With MACE-MPA-0 (machine-learned potential), we obtain for MgLuAlO4 (Imma) (remark: without LO-TO splitting) a highest Γ-point phonon frequency of 648 1/cm. With hybrid DFT (HSE06), we obtain for Cd2 Mg1 O6 W1 (R3) (remark: without LO-TO splitting) a highest Γ-point phonon frequency of 834 1/cm. Calculations on InGaSb2 (P-4m2) with PET-MAD-S 1.6 (machine-learned potential) (remark: without LO-TO splitting) yield a highest Γ-point phonon frequency of 212 1/cm. With DFT-PBEsol, we obtain for TiInSb (P4/nmm) (remark: without LO-TO splitting) a highest Γ-point phonon frequency of 224 1/cm. With r2SCAN+D4, we obtain for As1 Be4 Na4 P3 (I4mm) (at 3 GPa) (remark: without LO-TO splitting) a highest Γ-point phonon frequency of 610 1/cm. With BEEF-vdW, we obtain for Cl6 Na1 V1 (R-3) (remark: without LO-TO splitting) a highest Γ-point phonon frequency of 330 1/cm. Calculations on PdNiGeSi (Pmc21) with DFT-PBEsol (remark: without LO-TO splitting) yield a highest Γ-point phonon frequency of 372 1/cm. With optB88-vdW, we obtain for Ag2 Y1 (I4/mmm) (remark: without LO-TO splitting) a highest Γ-point phonon frequency of 165 1/cm. Calculations on Ba6 Hf1 O8 (Fm-3m) (at 2 GPa) with DFT-PBEsol (remark: without LO-TO splitting) yield a highest Γ-point phonon frequency of 556 1/cm. Calculations on Ag1 Ca1 Cs1 H4 (I4mm) with DFT (r2SCAN) (remark: without LO-TO splitting) yield a highest Γ-point phonon frequency of 1498 1/cm. With DFT (r2SCAN), we obtain for Ag2SnF6 (P-31m) (on the lattice of Na2SnF6) (remark: without LO-TO splitting) a highest Γ-point phonon frequency of 632 1/cm. Calculations on Ni2 Re1 (Cmcm) with DFT-PBEsol (remark: without LO-TO splitting) yield a highest Γ-point phonon frequency of 283 1/cm.